Computed values

At the r2SCAN with HSE06 band edges level, the AlGaN2(10-10)/V2AlC interface (remark: this method failed its lab check) shows an electron barrier of 1.72 eV and a hole barrier of 2.46 eV.
At the r2SCAN+rVV10 with HSE06 band edges level, a P63/mmc AlTi4N3(0001)/Cmcm BaZnOS(010) Schottky contact (remark: this method failed a lab check: a barrier's change between two metals on one substrate) shows an electron barrier of 0.62 eV and a hole barrier of 2.76 eV.
At the r2SCAN with HSE06 band edges level, ZrNi on diamond(111) (remark: this method failed its lab check) shows an electron barrier of 3.97 eV and a hole barrier of 1.33 eV.
At the r2SCAN with HSE06 band edges level, the GaN(000-1)/TiS interface (remark: this method failed its lab check) shows an electron barrier of 0.73 eV and a hole barrier of 2.43 eV.
According to r2SCAN with HSE06 band edges, the GaN(0001)/YNi interface (remark: this method failed its lab check) has an electron barrier of 0.78 eV and a hole barrier of 2.37 eV.
According to r2SCAN+rVV10 with HSE06 band edges, a Fm-3m YSb(100)/F-43m InAs(100) Schottky contact (remark: this method failed a lab check: a barrier's change between two metals on one substrate) has an electron barrier of -0.02 eV and a hole barrier of 0.31 eV.
At the r2SCAN with HSE06 band edges level, Nb3Pt on Si(001) (remark: this method failed its lab check) shows an electron barrier of 0.36 eV and a hole barrier of 0.76 eV.
At the r2SCAN+rVV10 with HSE06 band edges level, the Mo(110)/LaInO3(100) (orthorhombic perovskite structure) interface shows an electron barrier of 1.07 eV.